| Compound | Symmetry | System | Theory | Result |
|---|---|---|---|---|
| LuYSb2 | R-3m | - | r²SCAN | formation energy with respect to competing phases 1 meV per atom |
| BaMn2P2 | I4/mmm | - | r2SCAN+rVV10 | largest principal effective mass of holes 1.60 m0; energy separation between the highest and second-highest valence bands at the VBM k-point 0.22 eV; minimum interband spacing to the next-higher band over near-edge electron states 0.22 eV; smallest separation ΔE_min to the next band for near-edge hole states 0.04 eV |
| Sc4C3 | I-43d | temperature: 600, bands: hse06, carriers: electrons, doping: 19 | perturbation theory (r2SCAN) | ε_∞ (AMSET input) 16.2 |
| Li2LaI3 | R-3m | - | r²SCAN | average volume per atom 29 Å^3/atom |
| In2SiF6 | P-3m1 | - | r2SCAN+rVV10 | formation enthalpy -2.8 eV/atom |
| kesterite Ag2ZnGeS4 | I-4 | - | r²SCAN | average volume per atom 21 Å^3/atom |
| AgGe2P3 | Cc | - | HSE06 | theoretical band gap 0.4 eV |
| LiB3 | I-4m2 | - | r2SCAN with independent particles and r2SCAN's gap | independent-particle electronic dielectric constant 9.25; spread of the absorption onset energy E_onset between polarisations 0.27 eV |